{"formula": "ordered W₀.₇₅Mo₀.₂₅O₃", "sg": "Cm", "case": "P = 7.5 GPa", "xc": "PBEsol", "remark": "doubtful: the cells may differ in a second way, such as a distortion that only some of them made, so their differences needn't come from the stated change", "calculated E_gap [eV]": 1.12}